RuCo4 (I4/mmm), at 3 GPa; PET-OMat-S (machine-learned potential); average volume per atom 11.3 Å^3/atom
NbSTe, 2D form; PBEsol (remark: doubtful); electron work function 5.01 eV
CoCl2, sheet, +1% uniaxial strain in its plane, at right angles to a shortest lattice vector; PBE; theoretical electronic band gap 0.39 eV
Sr2BiTaO6 (Pmm2); PET-OMat-S (machine-learned potential); average volume per atom 17.4 Å^3/atom
CsBa2PBr2 (P-6m2); GW (G0W0 from LDA); theoretical lowest direct bandgap 2.253 eV
SrCrIn4 (Cmcm); PBE; magnetic moment 0.64 μ_B/atom
Ti3CoSi8 (Pm-3m); PBE; formation enthalpy -0.13 eV/atom
Sb2Se2Te (R3m), +2% biaxial strain in the (0001) plane; HSE06 (remark: doubtful: the step to a band edge, which was taken from another method's bands, may not hold here); theoretical electronic band gap 0.15 eV